Compound & Space group & Case & Functional & Remark & Energy of formation [eV] \\
\hline
Pt6PdSn & P4/mmm & neutral Sn-on-Pt antisite (next to 4 Pd and 8 Pt), 32-atom cell, from the pure elements & r2SCAN+D3(BJ)+SOC & doubtful & -1.19 \\
MoWS$_2$Te$_2$ & P$\bar{6}$m2, No. 187 & neutral W monovacancy (V$_\text{W}$), 24-atom cell, from the pure elements & PET-OMat-S (machine-learned potential) & doubtful: it includes the strain energy of another functional's geometry & 5.21 \\
ScPd$_4$CuGa$_2$ & P4/mmm, No. 123 & neutral Pd-on-Sc antisite defect (Pd$_\text{Sc}$), 32-atom cell, from the pure elements & BEEF-vdW & doubtful: it includes the strain energy of another functional's geometry & 1.04 \\
Cd$_3$Zn$_2$S$_2$Te$_3$ & Cm, No. 8 & neutral H interstitial (H$_\text{i}$), 30-atom cell, from the pure elements & PBEsol & - & 1.11 \\
Ga2Al3As3Sb2 & Imm2 & neutral Al-on-Ga antisite (next to 4 As), 30-atom cell, from the pure elements & AM05 & doubtful: it includes the strain energy of another functional's geometry & -0.14 \\
K$_7$NbAs$_4$ & Pmn2$_1$, No. 31 & neutral K monovacancy (V$_\text{K}$) (9-fold site), 24-atom cell, from the pure elements & r2SCAN+D3(BJ) & doubtful: it includes the strain energy of another functional's geometry & 1.32 \\
Ta$_2$W$_3$C$_5$ & P$\bar{6}$m2, No. 187 & neutral W-on-Ta antisite defect (W$_\text{Ta}$), 40-atom cell, from the pure elements & PET-OMAD-S (machine-learned potential) & - & -0.06 \\
AgCuFe$_2$O$_4$ & P$\bar{6}$m2, No. 187 & neutral Ag-on-Fe antisite defect (Ag$_\text{Fe}$), 32-atom cell, from the pure elements & r2SCAN+rVV10 & doubtful: it includes the strain energy of another functional's geometry & 4.41 \\
TaWMo$_{14}$ & P4/mmm, No. 123 & neutral Ta-on-Mo antisite defect (Ta$_\text{Mo}$) (site 5 of 5), 32-atom cell, from the pure elements & r2SCAN & - & -0.43 \\
TiNb & I4/mmm & neutral Nb-on-Ti antisite (next to 6 Nb and 8 Ti), 32-atom cell, Ti-rich & PET-MAD-S 1.6 (machine-learned potential) & - & -0.34 \\
CoTi$_2$Si$_2$ & P4/mbm, No. 127 & neutral Co-on-Si antisite defect (Co$_\text{Si}$), 30-atom cell, from the pure elements & MACE-MPA-0 (machine-learned potential) & - & 1.73 \\
Pb$_3$CdSeTe$_3$ & Pmmm, No. 47 & neutral Pb-on-Te antisite defect (Pb$_\text{Te}$) (site 1 of 2), 32-atom cell, from the pure elements & r2SCAN+rVV10 & doubtful & 2.01 \\
ZnGaSnSb$_3$ & Imm2, No. 44 & neutral Sb-on-Sn antisite defect (Sb$_\text{Sn}$), 30-atom cell, from the pure elements & r2SCAN+SOC & doubtful: it includes the strain energy of another functional's geometry & 0.90 \\
MoSTe & P3m1, No. 156 & neutral Mo-on-Te antisite defect (Mo$_\text{Te}$) (site 1 of 3), 36-atom cell, from the pure elements & r2SCAN+rVV10 & - & 3.91 \\
GaAl$_5$As$_4$Sb$_2$ & P3m1, No. 156 & neutral Sb-on-As antisite defect (Sb$_\text{As}$) (site 3 of 4), 48-atom cell, from the pure elements & SCAN+rVV10 & doubtful: it includes the strain energy of another functional's geometry & 0.85 \\
PbSnSSe & P2$_1$/m, No. 11 & neutral native Pb interstitial (Pb$_\text{i}$), 32-atom cell, from the pure elements & r2SCAN+rVV10 & doubtful: it includes the strain energy of another functional's geometry & 1.94 \\
RbCrSnSe$_4$ & Pm, No. 6 & neutral Se monovacancy (V$_\text{Se}$) (site 1 of 4), 28-atom cell, from the pure elements & r2SCAN & doubtful: the cells may differ in a second way, such as a distortion that only some of them made, so their differences needn't come from the stated change & 1.69 \\
Ta$_5$Nb$_3$C$_8$ & P4/mmm, No. 123 & neutral Ta monovacancy (V$_\text{Ta}$) (site 2 of 2), 32-atom cell, from the pure elements & HSE06 & doubtful: it includes the strain energy of another functional's geometry & 4.74 \\
NbMn$_2$ Laves phase & - & neutral Mn monovacancy (V$_\text{Mn}$) (site 1 of 2), 36-atom cell, Nb-rich & LDA & doubtful: it includes the strain energy of another functional's geometry & 2.60 \\
HgMgTe$_2$ & R3m, No. 160 & neutral Hg-on-Te antisite defect (Hg$_\text{Te}$) (next to 1 Hg and 3 Mg), 28-atom cell, from the pure elements & r2SCAN & - & 2.30 \\
TlAt & Fm$\bar{3}$m, No. 225 & neutral Tl monovacancy (V$_\text{Tl}$), 32-atom cell, Tl-rich & r2SCAN & doubtful & 1.73 \\
Sb2SSeTe & - & neutral S vacancy (V(S)) (site 1 of 2) in a sheet, 20-atom supercell, referenced to the pure elements & r2SCAN & doubtful: it includes the strain energy of another functional's geometry & 1.67 \\
Sn$_5$Ge$_6$C & Cm, No. 8 & neutral Sn-on-Ge antisite defect (Sn$_\text{Ge}$) (site 5 of 6), 36-atom cell, from the pure elements & PBEsol & - & 0.11 \\
BaPbTi$_2$O$_6$ & Amm2, No. 38 & neutral Pb-on-Ti antisite defect (Pb$_\text{Ti}$), 30-atom cell, from the pure elements & HSE06 & doubtful: it includes the strain energy of another functional's geometry & 8.37 \\